| Compound | Symmetry | Functional | Result |
|---|---|---|---|
| Al3MoRu4 | No. 123 | DFT (r2SCAN) | 400–700 nm absorption cross section per volume of a sphere in water in the small-particle limit 7.8 μm²/μm³; 700–1350 nm absorption cross section per volume of a sphere in water in the small-particle limit 3.7 μm²/μm³ |
| La3Sn4Zn4 | No. 12 | DFT (r2SCAN) | per-atom electron population of the occupied La(5d) states 2.4; occupied La 5d band center relative to the Fermi level -2.13 eV; per-atom electron population of the occupied La(4f) states 0.2; occupied La 4f band center relative to the Fermi level -1.53 eV; per-atom electron population of the occupied Zn(3d) states 9.9; occupied Zn 3d band center relative to the Fermi level -7.77 eV |
| Ba2Cu2LaO8Ta | No. 123 | DFT (r2SCAN) | Cu-projected spin moment magnitude from a calculation with spin-orbit coupling 0.51 μ_B |
| Bi2BrO4Tb | No. 123 | r2SCAN shifted to the HSE06 gap | long-wavelength refractive index 2.27; ε∞ 5.17; index of refraction n for 589 nm light 2.37; birefringence in the long-wavelength limit 0.098; refractive-index anisotropy at 589 nm 0.102; lowest photon energy with direct absorption coefficient α_dir ≥ 1 μm⁻¹ 3.06 eV |
| CdNa4P2 | No. 166 | r2SCAN+rVV10 | 11 component of the elastic stiffness tensor in Voigt notation 51.0 GPa; 12 component of the elastic stiffness tensor in Voigt notation 12.7 GPa; 13 component of the elastic stiffness tensor in Voigt notation 11.3 GPa; 33 component of the elastic stiffness tensor in Voigt notation 69.2 GPa; 44 component of the elastic stiffness tensor in Voigt notation 7.5 GPa; 14 component of the elastic stiffness tensor in Voigt notation -2.9 GPa |
| CsRbB2Br8 | P-3 | r2SCAN+rVV10 | DOS-weighted average of E − E_VBM over occupied Br 4p states -1.42 eV |
| IrNiSnZr | No. 216 | DFT (r2SCAN) | calculated electronic band gap Eg with SOC included 0.00 eV |
| F2FeLi3O8P2V | No. 2 | hybrid DFT (HSE06) | calculated electronic band gap 1.97 eV |
| MgMnO6Y2 | No. 14 | r2SCAN+U | average Bader volume of Y 12.0 Å^3; average Bader volume of Mg 4.3 Å^3; average Bader volume of Mn 6.5 Å^3; average Bader volume of O 12.3 Å^3 |
| ordered LaSe0.75S0.25 | No. 65 | hybrid DFT (HSE06) | calculated electronic band gap 0.00 eV |
| CuHf5Rh4 | No. 123 | DFT (r2SCAN) | wavelength of the dip in R(λ) 440 nm; R_min at the reflectivity dip 29 % |
| CsUH2Br8 | P-1 | r2SCAN+rVV10 shifted to the HSE06 gap | lowest photon energy with direct absorption coefficient α_dir ≥ 1 μm⁻¹ 3.40 eV; calculated offset of the absorption onset above the band gap 0.51 eV; lowest photon energy with direct absorption coefficient α_dir ≥ 10 μm⁻¹ 3.54 eV; optical absorption coefficient for vertical transitions at a wavelength of 589 nm 0.00 per μm; η_max of an ideal 0.5 μm thick solar cell (direct transitions only) 1.6 % |
| Hf3Si | No. 221 | DFT (r2SCAN) | unscreened free-electron (Drude) plasma energy 4.37 eV; lowest-energy plasmon 17.33 eV; −ε1/ε2 at 633 nm 0.10; fraction of incident sunlight absorbed by an opaque specimen 38 %; visible light transmittance of a 10 nm film 21 %; interband ε2 averaged over 800–2500 nm 44 |
| Ca3Ag3Sb2P | P-62m | DFT (r2SCAN) | volume 23.4 Å^3/atom |
| AlGaPdSr | No. 160 | DFT (r2SCAN) | imaginary part of the dielectric constant due to interband transitions at 3 eV 5.1; imaginary part of the dielectric constant due to interband transitions at 5 eV 5.4 |
| C6H4N2O | No. 14 | r2SCAN+rVV10 | energy above hull (E_hull) 423 meV/atom; crystal binding energy relative to isolated atoms 5.16 eV/atom; calculated density 1.53 g cm⁻³ |